With HSE06, we obtain for In3AuP4 (space group I-42m) a calculated band gap of 0.00 eV. Calculations on Cd4AsP7 (space group P2) with PBEsol (remark: doubtful) yield a mean clamped-ion dielectric constant of 12.27 and a static refractive index n(0) averaged over directions of 3.503.